Calculated properties

RPBE + transition-state theory with a kT/h prefactor run on three-Ga-backed N dangling-bond trap near the HfO₂-on-GaN(0001) interface, 1.1 Å into the GaN from interface 2, the N face, (000-1), of GaN against HfO2, total charge 0, reaction: N• + H2 → N-H + H (remark: one path at one site in one model; the released atom ends up bonded, not free; no saddle lies above both ends; not checked against measurements) finished: log10 of the backward rate constant in s⁻¹, including ZPE correction, at 125 °C = 2.7, log10 of the backward rate constant in s⁻¹, including ZPE correction, at 400 °C = 7.1
RPBE + transition-state theory with a kT/h prefactor run on near-interface As dangling bond back-bonded to one Al, one Ga and one In in Al2O3/As-terminated In0.5Ga0.5As(001), 1.1 Å into the In0.5Ga0.5As from interface 1, the upper As-terminated (001) face of In0.5Ga0.5As against Al2O3, total charge 0, reaction: among the atoms of As• + HF, a step that breaks F-H and forms As-H (remark: one path at one site in one model; a more direct path may be much lower; not checked against measurements) finished: log10 of the backward rate constant in s⁻¹, including ZPE correction, at 125 °C = 4.9, log10 of the backward rate constant in s⁻¹, including ZPE correction, at 400 °C = 8.4
HISS + transition-state theory with a kT/h prefactor run on oxygen vacancy near the a-HfO₂/a-InGaZnO₄ interface, 0.5 Å into the amorphous InGaZnO4 from interface 2, total charge +2, reaction: H in the O vacancy + H on a nearby anion → the vacancy + H2 (remark: one path at one site in one model; not checked against measurements) finished: log10 of the backward rate constant in s⁻¹, including ZPE correction, at 125 °C = 10.0, log10 of the backward rate constant in s⁻¹, including ZPE correction, at 400 °C = 11.4
HISS + transition-state theory with a kT/h prefactor run on oxygen vacancy near the a-SiO₂/a-InGaZnO₄ interface, 6.4 Å into the amorphous InGaZnO4 from interface 1, total charge +2, reaction: H in the O vacancy + H on a nearby anion → the vacancy + H2 (remark: one path at one site in one model; not checked against measurements) finished: log10 of the backward rate constant in s⁻¹, including ZPE correction, at 125 °C = 7.5, log10 of the backward rate constant in s⁻¹, including ZPE correction, at 400 °C = 10.0